compound & space group & system & method & remark & result & observed \\
\hline
ordered Al₂Mg₀.₅Zn₀.₅O₄ & F-43m, no. 216 & (111) biaxial strain, ε = -2% & HSE06@PBE & - & calculated electronic band gap 6.31 eV & - \\
O₆Pb₂SnZr & Pmm2, no. 25 & - & MACE-MPA-0 (machine-learned potential) & - & frequency of the lowest Γ-point optical mode (negative values denote imaginary frequencies) -67.19 1/cm & - \\
La₂O₆ScY & Pm, no. 6 & - & DFT (PBE) & - & formation enthalpy -3.46 eV/atom & - \\
MgZnSe2 & P3m1 & P3m1 order with 38% unlike pairs & DFT (PBE) & - & energy relative to the P3m1 ordering with 25% unlike pairs 2.161 meV atom⁻¹ & - \\
CdSn3O4 & Cm & - & DFT-LDA & - & average electron effective mass 0.35 m0 & - \\
ordered Sn₀.₅Si₀.₅C & P-4m2, no. 115 & (001) biaxial strain, ε = +0.8% & DFT (PBE) & - & cell volume per atom 13.3 Å^3/atom & - \\
Ag₃CuI₄ & P-43m, no. 215 & - & PBE+D3(BJ) & - & calculated direct gap E_g,dir 1.096 eV & - \\
Al₂FeLa₃O₉ & P4/mmm, no. 123 & - & SCAN & - & DOS within ~0.4 eV of E_F 0.164 states/eV per atom; spin polarization near the Fermi level -54.12 % & - \\
KMn4O5F & P-4m2 & - & PBE+U & - & unit cell dimension a 4.059 Å; c-axis lattice parameter 8.510 Å & - \\
Ag₃AsS₃ & R3c, no. 161 & uniaxial strain ∥ [0001]: +3% & HSE06@PBE & - & calculated electronic band gap 1.62 eV & unstrained Ag3AsS3 (R3c): band gap 2.0 eV (approximate) \\
Mg2LaTaO6 & C2/m & - & DFT (PBEsol) & doubtful & directionally averaged hole effective mass (harmonic mean) 1.711 m0 & - \\
CrAs2P2 & P21/c & - & DFT (PBE) & - & maximum site-projected spin moment 2.060 μB & - \\
HfN & P63mc & - & DFT (PBEsol) & - & DOS within ~0.2 eV of E_F 0.705 states/eV per atom; average band velocity magnitude at E_F 3.811 10⁵ m/s; shear modulus (VRH average) 40.32 GPa; Young's modulus E in the Hill approximation 113.4 GPa; ΔE relative to P63/mmc 507.1 meV atom⁻¹; ν_VRH 0.406 & HfN (Fm-3m): shear modulus 141 GPa (isotropic average); HfN (cubic, Fm-3m): Poisson's ratio 0.25; HfN (rock salt, Fm-3m): Young's modulus 411 GPa \\
Ga₂InLuO₆ & P-3m1, no. 164 & - & PBE+D3 & - & cell volume per atom 12.1 Å^3/atom & - \\
MgNi3O4 & R-3m & - & rigid-ion Morse (force field) & - & cell volume per atom 9.3 Å^3/atom & - \\
Al₅As₃GaP₃ & P3m1, no. 156 & - & PET-OMat-S (machine-learned potential) & - & bulk modulus 73 GPa & - \\
O₃Y₂ & R-3c, no. 167 & - & DFT (PBEsol) & - & crystallographic density D_x 5.253 g/cc; average nearest-neighbor distance ⟨d_NN⟩ 2.224 Å; unit cell dimension a 5.753 Å; c-axis lattice parameter 14.94 Å; average Y-site bond length (6 nearest neighbors) 2.279 Å & O3Y2 (bixbyite, Ia-3): density 5.04 g/cm³ \\
ordered Ge₀.₆₂₅Si₀.₃₇₅ & P3m1, no. 156 & uniaxial strain ∥ [1-100]: +1.6%, transverse dimensions constant & DFT (PBEsol) & - & average nearest-neighbor distance ⟨d_NN⟩ 2.416 Å; minimum first-shell distance around Ge 2.401 Å; maximum distance from Ge to its first-shell neighbors 2.481 Å & - \\
Cu₈Mg₃Pd & P-4m2, no. 115 & - & DFT (PBEsol) & - & DOS within ~0.4 eV of E_F 0.354 states/eV per atom & - \\
ordered MoS₁.₅Se₀.₅ & - & freestanding sheet & HSE06@PBE & - & calculated direct gap E_g,dir 2.307 eV & - \\
LiAlS2 & P3m1 & +3% biaxial strain in the (0001) plane & WC & - & cell volume per atom 20.3 Å^3/atom & - \\
NbNi₂Sc & Pm, no. 6 & - & PET-OMat-S (machine-learned potential) & - & cell volume per atom 15.4 Å^3/atom & - \\
CoSe & P63/mmc & -2.4% uniaxial strain along [0001] & DFT (r2SCAN) & - & frequency of the lowest Γ-point optical mode (negative values denote imaginary frequencies) 93.39 1/cm & - \\
ordered Ga₀.₅Al₀.₅P & P-4m2, no. 115 & uniaxial strain ∥ [100]: +3% & WC & - & strain energy per atom 7.142 meV atom⁻¹; uniaxial stress (tension positive) 3.691 GPa & - \\